crystal  symmetry  functional  bulk modulus [GPa]
BeCl₆GeK₂  R3  PBEsol  8
CdSb₄SeTl₄  R3m  SevenNet-l3i5 (machine-learned potential)  34
CuMoPt₂  P4/mmm  SevenNet-l3i5 (machine-learned potential)  190
Cd₂F₆Sr  P3̄1m  PBEsol  60
AuCa₂Zn₂  Immm  PBEsol  54
BaIn₃LaZn  P3m1  PBEsol  38
Hg₃PbS₃Te  Pmn2₁  PBEsol  30
In4GaAsBi4  R3m  PBEsol  39
AlCo₃V₂  P4/mmm  PET-OMat-S (machine-learned potential)  181
Sc2Ga2InN5  Immm  SevenNet-0 (machine-learned potential)  192
C₂N₂O₂Sn  P1̄  rVV10  21
Si₆TaW₂  C222  PBEsol  221